Sc3SnN2 (P63/mmc)
functional: r2SCAN
density: 5.20 g/cm³
formation energy with respect to competing phases: 6 meV per atom
energy of cohesion: 5.83 eV atom⁻¹
electronic DOS g(E_F): 0.21 per eV per atom

In3SnO6 (R-3)
functional: r2SCAN
density: 6.88 g/cm³
formation energy with respect to competing phases: 107 meV per atom
energy of cohesion: 4.45 eV atom⁻¹
electronic DOS g(E_F): 0.09 per eV per atom

Ag₂CdGeTe₄ (I4̄2m)
functional: r2SCAN
density: 5.86 g/cm³
formation energy with respect to competing phases: 6 meV per atom
energy of cohesion: 2.68 eV atom⁻¹

Pb2YSbO6 (C2/c)
functional: r2SCAN
density: 8.28 g/cm³
formation energy with respect to competing phases: 12 meV per atom
energy of cohesion: 5.00 eV atom⁻¹